Within transition-state theory on rev-vdW-DF2//r²SCAN+rVV10, (1-ethyl-1,4-cyclohexadiene)(ethylbenzene)ruthenium adsorbed on a full inhibitor layer of 3-hexyne (bound by hexyne → C6H9* + ½ H2; 2.8 per nm²), less one molecule per cell, on TiN (100), bare (supercell area of 1.78 nm²) (remark: not checked against measurements; with estimated vibrations) is found to have an Arrhenius parameter Ea of molecular desorption at 250 °C of 0.74 eV, a log10 k_des (k_des in s⁻¹) for desorption of the intact molecule at 150 °C of 10.2, a log10 k_des (k_des in s⁻¹) for desorption of the intact molecule at 250 °C of 11.9 and a log10 k_des (k_des in s⁻¹) for desorption of the intact molecule at 350 °C of 13.0. Within HSE06, amorphous Ga2O3 with one O atom replaced by F (O site, d(Ga–O) = 1.83, 1.93, 1.95 Å in the defect-free cell) (remark: a learned potential made the glass; not checked against measurements; one site in one model) is found to have a (+/-) CTL below the CBM of -0.35 eV. Within r2SCAN, substitutional Sn on the Hf site complexed with substitutional C on the O site (Sn_Hf–C_O) in m-HfO2 (net charge -2, at the O lattice position having 4 Hf atoms 2.14 to 2.25 Å away) (remark: such values missed their lab check, which had only other elements; the frozen core may make Hf's shifts 10 to 20% too large) is found to have a Hf 4f EB(defective) − EB(pristine) in the initial-state picture for an atom 2.6 Å from the defect centre of -1.03 eV, a Hf 4f EB(defective) − EB(pristine) in the initial-state picture for an atom 2.8 Å from the defect centre of -1.09 eV, a Hf 4f EB(defective) − EB(pristine) in the initial-state picture for an atom 2.9 Å from the defect centre of -0.85 eV and a Hf 4f EB(defective) − EB(pristine) in the initial-state picture for an atom 3.5 Å from the defect centre of -0.51 eV. O3 on amorphous Al2O3 with 7.2 OH/nm² (not dissociated, surface concentration 0.90E14 cm-2) was studied in r²SCAN+rVV10 (remark: one small patch, and a learned potential made the glass; the surface is metastable, as it has a lower form), where its total Bader charge summed over the adsorbate atoms, net of nuclear charge equals -0.14 e and its vacuum-level change caused by the adsorbate equals -0.01 eV.